Zn<sub>2</sub>AlNO<sub>2</sub> (Cmc2<sub>1</sub>); PBEsol+D3(BJ); mean electron mass: 0.24 m_e
K<sub>3</sub>Ba<sub>6</sub>BiSb<sub>2</sub>O<sub>3</sub> (C2/m); r²SCAN; mean electron mass: 0.17 m_e